First-principles data

r2SCAN gives the (0001) face of TlLaSe2 (R-3m) (same orientation, cut at a different position) (remark: may be polar) a surface formation energy of 0.68 J m-2.

r2SCAN predicts that the (001) face of lead titanate (P4_122) has a surface formation energy of 0.77 J m-2.